Simulation summary

We ran HSE06 on monoclinic Pd2CuZn intermetallic (space group C2/m, monoclinic) and found that its calculated band-gap energy is 0.00 eV. When orthorhombic copper indium oxide (space group Pna21, orthorhombic) is calculated with HSE06, the calculated band-gap energy is 0.97 eV.